GGA-PBEsol run on H-terminated Si(100)-(2×1) (one H per dimer atom), band of the bend of SiH bonded to three Si (4 modes per cell) at the reacting site before the step Si-H* + HfCp(NMe2)3 → Si-Hf(C5H5)(NMe2)2* + HNMe2, in-plane cell area of 1.2 nm² (remark: not checked against measurements; rough, from few k-points) finished: infrared band strength per cell, summed over the two in-plane axes = 1200 km/mol